DFT results

CdSi$_{4}$P$_{4}$Cl$_{2}$ in P6$_{3}$mc, hexagonal was studied in r2SCAN+rVV10, where its net spin moment equals 0.00 μB/atom.